Simulation summary

## Al2B2BaO7 (R32), neutral O vacancy defect (2-fold site), 48-atom supercell, elemental reference states
r²SCAN results
E_f: 5.88 eV

## willemite-II Si3N4 (I-43d), neutral N vacancy, 28-atom cell, N-rich
GGA-PBEsol results
E_f: 5.43 eV

## nickel disilicide (NiSi2) (Fm-3m), neutral interstitial Si, Si-rich limit, 24-atom supercell
LDA results
E_f: 4.33 eV

## 2H-MoS2 (P63/mmc), neutral Li interstitial, 24-atom cell, S-rich
GGA-PBE results
remark: doubtful: it includes the strain energy of another functional's geometry
E_f: -0.36 eV

## ordered W0.25Mo0.75S2 (Pmm2), neutral S antisite on the Mo site (site 3 of 3), 24-atom supercell, elemental reference states
GGA-PBEsol results
remark: doubtful: it includes the strain energy of another functional's geometry
E_f: 5.98 eV

## InAlP2 (P-4m2), neutral Cu interstitial, 32-atom cell, from the pure elements
GGA-PBE results
E_f: 1.79 eV

## ordered Sn0.25Si0.25Ge0.5 (R3m), neutral Ge antisite on the Si site (site 2 of 2), 32-atom supercell, elemental reference states
GGA-PBE results
E_f: -0.17 eV

## ordered GaSe0.5S0.5 (P3m1), neutral Ga vacancy defect (site 8 of 8), 48-atom supercell, elemental reference states
PET-OMat-S+D3(BJ) (machine-learned potential) results
E_f: 2.87 eV